Simulation summary

Calculations on the reaction Co(tmeda)* → Co* + tmeda* on Si-terminated CoSi2(111) precovered with 2.7 Co per nm² (1.12 nm² cell, tmeda: tetramethylethylenediamine) with harmonic transition-state theory on rev-vdW-DF2 (remark: this method missed its lab check on clean surfaces' barriers; the barrier may be far too high, as the path may not begin at the reactant's lowest pose; the barrier may be far too high, as the top wasn't joined to the reactant; no saddle, as the path falls straight to the products) yield a log10 of the forward rate constant in s⁻¹ at 200 °C of 3.5, a log10 of the forward rate constant in s⁻¹ at 300 °C of 5.2, a log10 of the forward rate constant in s⁻¹ at 400 °C of 6.4 and a log10 of the reverse rate constant in s⁻¹ at 300 °C, per site at unit coverages of 5.5.

Calculations on the elementary step Hf(NH)F* → Hf(NH)* + F* at the Hf/N-terminated (100) surface of HfN with harmonic transition-state theory on r²SCAN+rVV10//rev-vdW-DF2 (remark: the same calculation in rev-vdW-DF2 missed its lab check on barriers) yield a log10 of the forward rate constant in s⁻¹ at 200 °C of -3.2, a log10 of the forward rate constant in s⁻¹ at 300 °C of -0.4, a log10 of the forward rate constant in s⁻¹ at 400 °C of 1.6 and a log10 of the reverse rate constant in s⁻¹ at 300 °C, per site at unit coverages of 6.4.

With harmonic transition-state theory on r²SCAN+rVV10//rev-vdW-DF2, we obtain for CH₃CO(ads) → CH₃C(ads) + O(ads) on the Rh(100) surface (remark: the same calculation in rev-vdW-DF2 missed its lab check on barriers) a log10 of the forward rate constant in s⁻¹ at 200 °C of 2.5, a log10 of the forward rate constant in s⁻¹ at 300 °C of 4.3, a log10 of the forward rate constant in s⁻¹ at 400 °C of 5.6 and a log10 of the reverse rate constant in s⁻¹ at 300 °C, per site at unit coverages of 1.5.

Calculations on the reaction AlH2(hfac)* → AlH(hfac)* + H* on Al/Cu-terminated θ-CuAl2(101) (hfac: hexafluoroacetylacetonate) with harmonic transition-state theory on optB88-vdW//rev-vdW-DF2 (remark: the same calculation in rev-vdW-DF2 missed its lab check on barriers; the barrier may be too low, as DFT didn't follow the whole path) yield a log10 of the forward rate constant in s⁻¹ at 200 °C of 8.2, a log10 of the forward rate constant in s⁻¹ at 300 °C of 9.1, a log10 of the forward rate constant in s⁻¹ at 400 °C of 9.7, a log10 of the reverse rate constant in s⁻¹ at 300 °C, per site at unit coverages of 6.1 and a log10 of the reactive sticking coefficient at 300 °C of 0.0.

Calculations on Ir–ring bond cleavage in adsorbed Ir(cyclo[CH₂CHCHCHCHCH]) on Ir(100), giving Ir* and cyclo[CH₂CHCHCHCHCH]* with harmonic transition-state theory on rev-vdW-DF2 (remark: this method missed its lab check on barriers; an earlier saddle may be higher) yield a log10 of the forward rate constant in s⁻¹ at 200 °C of 5.5, a log10 of the forward rate constant in s⁻¹ at 300 °C of 6.6, a log10 of the forward rate constant in s⁻¹ at 400 °C of 7.4 and a log10 of the reverse rate constant in s⁻¹ at 300 °C, per site at unit coverages of 1.7.

Calculations on the reaction Ni(CH2CHCH2)(Cp)* → Ni(CH2CHCH2)* + (Cp)* on Ni/Si-terminated NiSi(010) (axes b < a < c) with harmonic transition-state theory on r²SCAN+rVV10//rev-vdW-DF2 (remark: the same calculation in rev-vdW-DF2 missed its lab check on barriers) yield a log10 of the forward rate constant in s⁻¹ at 200 °C of 10.1, a log10 of the forward rate constant in s⁻¹ at 300 °C of 10.6, a log10 of the forward rate constant in s⁻¹ at 400 °C of 10.9 and a log10 of the reverse rate constant in s⁻¹ at 300 °C, per site at unit coverages of -5.9.

Calculations on Al(acac)(CH₃)* → Al(CH₃)* + acac* on Ru(101̄1) (acac: acetylacetonate) with harmonic transition-state theory on r²SCAN+rVV10//rev-vdW-DF2 (remark: the same calculation in rev-vdW-DF2 missed its lab check on barriers; the barrier may be too low, as DFT didn't follow the whole path) yield a log10 of the forward rate constant in s⁻¹ at 200 °C of 1.7, a log10 of the forward rate constant in s⁻¹ at 300 °C of 3.8, a log10 of the forward rate constant in s⁻¹ at 400 °C of 5.3 and a log10 of the reverse rate constant in s⁻¹ at 300 °C, per site at unit coverages of 5.0.

With harmonic transition-state theory on RPBE//rev-vdW-DF2, we obtain for the reaction SiH4* → SiH3* + H* on Si-terminated C54-TiSi2(111) precovered with 10.3 Cl per nm² (1.36 nm² cell) (remark: the surface itself rearranges; the layer rearranges into a lower form than its reference; the layer has a lower arrangement that the search missed; counts from the reactant's rearranged layer; the top may be too high, as its layer is in a higher form than the reactant's; may include a further rebuilding of the surface; the reactant is unbound in this method, so this means little) a log10 of the forward rate constant in s⁻¹ at 200 °C of -9.4, a log10 of the forward rate constant in s⁻¹ at 300 °C of -6.0 and a log10 of the forward rate constant in s⁻¹ at 400 °C of -3.5.

With harmonic transition-state theory on optB88-vdW//rev-vdW-DF2, we obtain for CHC* dissociation into CH* and C* on the Al/Ru-terminated RuAl(110) surface (remark: the same calculation in rev-vdW-DF2 missed its lab check on barriers) a log10 of the forward rate constant in s⁻¹ at 200 °C of 0.7, a log10 of the forward rate constant in s⁻¹ at 300 °C of 2.8, a log10 of the forward rate constant in s⁻¹ at 400 °C of 4.4 and a log10 of the reverse rate constant in s⁻¹ at 300 °C, per site at unit coverages of -1.4.

Calculations on (CH₃)₂NNH₂* → N(CH₃)₂* + NH₂* on CO/Mo(110) (CO precoverage = 10.7 nm⁻²) (cell cross-section 1.12 nm^2) with harmonic transition-state theory on optB88-vdW//rev-vdW-DF2 (remark: the same calculation in rev-vdW-DF2 missed its lab check on clean surfaces' barriers; may be too fast, as any rise to the separated fragments isn't counted) yield a log10 of the forward rate constant in s⁻¹ at 200 °C of 5.5, a log10 of the forward rate constant in s⁻¹ at 300 °C of 6.9 and a log10 of the forward rate constant in s⁻¹ at 400 °C of 8.0.

With harmonic transition-state theory on r²SCAN+rVV10//rev-vdW-DF2, we obtain for the reaction Ni(CH2CHCH2)2* → Ni(CH2CHCH2)(CH2CHCH)* + H* on Ni-terminated δ-Ni2Si(100) (axes b < a < c) precovered with 7.6 H per nm² (cell cross-section 1.05 nm^2) (remark: the same calculation in rev-vdW-DF2 missed its lab check on clean surfaces' barriers; the layer rearranges into a higher form than its reference, and a lower one may exist; may be too fast, as any rise to the separated fragments isn't counted) a log10 of the forward rate constant in s⁻¹ at 200 °C of 5.5, a log10 of the forward rate constant in s⁻¹ at 300 °C of 6.7, a log10 of the forward rate constant in s⁻¹ at 400 °C of 7.6 and a decadic logarithm of the reactive sticking coefficient at 300 °C in the absence of blocking by the layer of 0.0.

With harmonic transition-state theory on RPBE//rev-vdW-DF2, we obtain for the decomposition of surface-bound RhF₆ to surface-bound RhF₅ and F on Si-terminated MnP-type RhSi(011) (b < a < c) bearing a Rh precoverage of 20.2 per nm² (cell cross-section 1.58 nm^2) (remark: an adsorbed state may be short-lived; may be too fast, as any rise to the separated fragments isn't counted) a log10 of the forward rate constant in s⁻¹ at 200 °C of 8.9, a log10 of the forward rate constant in s⁻¹ at 300 °C of 9.6 and a log10 of the forward rate constant in s⁻¹ at 400 °C of 10.0.